Ni (space group Fm-3m) was studied in r2SCAN, where its density equals 9.27 g/cm³, its E_hull (compound itself excluded from the hull) equals 0 meV atom⁻¹, its E_coh per atom equals 4.65 eV atom⁻¹ and its DOS at E_F equals 1.18 per eV per atom. Experiment gives it a density of 8.9 g/cm³ (fcc, 298 K) and a cohesive energy of 4.45 eV per atom (fcc, sublimation energy).